Calculated properties

formula & space group & theory & formation energy [eV/atom] \\
\hline
VCo2Pb & Fm-3m & LDA & 0.23 \\
Pb2FeH6 & Fm-3m & PBEsol & 0.12 \\
Ir4B & R-3m & PET-OMAD-S (machine-learned potential) & 0.03 \\
C6H4ClN3 & P-1 & PET-MAD-S 1.6+D3(BJ) (machine-learned potential) & 0.02 \\